Computed values

mBJ gives beta-LiGaO₂ (-1% biaxial strain in the (010) plane) a hole effective mass (harmonic mean over directions) of 1.579 m_e.